Computed values

When aluminum incorporated at one Si lattice site 1.4 Å beneath the NiSi2(111) surface (Si-terminated) is calculated with rev-vdW-DF2, the Al height above the topmost atoms of the clean surface is -1.45 Å, the off-centre displacement of the aluminum atom is 0.01 Å, the d_min(Al–Ni) is 2.38 Å, the d_min(Al–Si) is 2.65 Å, the q_Bader(Al) is 1.96 e and the max. host atom displacement is 0.07 Å.